Computed values

* zinc oxide/CdZnO (Cd fraction 0.1875) heterojunction, strained to Cd0.25Zn0.75O (10−10): HSE06 + SOC (remark: this method failed a lab check: barrier for holes) valence band step from Cd0.1875Zn0.8125O to ZnO -0.0527 eV
* In0.125Al0.3125Ga0.5625As/germanium heterojunction, strained to Ge (110): HSE06 + SOC valence band step from Ge to In0.125Al0.3125Ga0.5625As -0.691 eV, calculated band gap Eg of In0.125Al0.3125Ga0.5625As 1.58 eV, calculated band gap Eg of Ge 0.716 eV
* lead titanate/sodium antimonate heterojunction, strained to LaAl0.5Ga0.5O3 (001): a dielectric-dependent hybrid + SOC valence band step from NaSbO3 to PbTiO3 2.31 eV, calculated band gap Eg of PbTiO3 2.24 eV, calculated band gap Eg of NaSbO3 3.76 eV
* silver antimonate/sodium antimonate heterojunction, strained to SrTiO3 (001): a dielectric-dependent hybrid + SOC valence band step from NaSbO3 to AgSbO3 1.40 eV, calculated band gap Eg of AgSbO3 0.999 eV, calculated band gap Eg of NaSbO3 3.31 eV
* indium arsenide/AlAsSb (Sb fraction 0.625) heterojunction, strained to In0.75Al0.25As (001): HSE06 + SOC valence band step from AlAs0.375Sb0.625 to InAs 0.0273 eV, calculated band gap Eg of InAs 0.316 eV
* InGaP (In fraction 0.4375)/ZnSeTe (Te fraction 0.3125) heterojunction, strained to GaAs (110): HSE06 + SOC valence band step from ZnSe0.6875Te0.3125 to In0.4375Ga0.5625P -0.110 eV, calculated band gap Eg of In0.4375Ga0.5625P 1.94 eV, calculated band gap Eg of ZnSe0.6875Te0.3125 1.94 eV
* lead titanate/calcium stannate heterojunction, strained to NdGaO3 (001): a dielectric-dependent hybrid + SOC valence band step from CaSnO3 to PbTiO3 2.01 eV, calculated band gap Eg of PbTiO3 2.31 eV, calculated band gap Eg of CaSnO3 5.32 eV
* HgZnSe (Hg fraction 0.5)/AlAsP (P fraction 0.1875) heterojunction, strained to In0.25Ga0.75As (110): HSE06 + SOC valence band step from AlAs0.8125P0.1875 to Hg0.5Zn0.5Se 0.0367 eV, calculated band gap Eg of Hg0.5Zn0.5Se 0.827 eV, calculated band gap Eg of AlAs0.8125P0.1875 1.89 eV
* MgZnO (Mg fraction 0.125)/CdZnO (Cd fraction 0.25) heterojunction, strained to Mg0.1875Zn0.8125O (0001): HSE06 + SOC (remark: this method failed a lab check: barrier for holes) valence band step from Cd0.25Zn0.75O to Mg0.125Zn0.875O -0.160 eV
* β-Ga2O3/β-(Al0.75In0.25)2O3 heterojunction, strained to β-Al0.75In0.5Ga0.75O3 (001): a dielectric-dependent hybrid + SOC (remark: this method failed a lab check: barrier for holes) valence band step from β-(Al0.75In0.25)2O3 to β-Ga2O3 0.355 eV
* sodium antimonate/BiGaO3 heterojunction, strained to CaTiO3 (001): a dielectric-dependent hybrid + SOC valence band step from BiGaO3 to NaSbO3 -1.92 eV, calculated band gap Eg of NaSbO3 3.93 eV, calculated band gap Eg of BiGaO3 3.49 eV
* KTaO3/CaSnO3 on GdScO3(001): a dielectric-dependent hybrid + SOC valence band step from CaSnO3 to KTaO3 0.589 eV, calculated band gap Eg of KTaO3 3.80 eV, calculated band gap Eg of CaSnO3 4.95 eV